GGA-PBEsol gives the (111) surface of diamond-cubic Ge [Fd-3m] (16.6 Å film, hydrogen-capped) (remark: doubtful: the gap is so narrow that the bands may be crossed or inverted) a calculated VBM–CBM gap of 0.11 eV.